DFT results

crystal, symmetry, method, formation energy [eV per atom]
rhombohedral Au4 P1 Si1, R-3m, r2SCAN+SOC, 0.14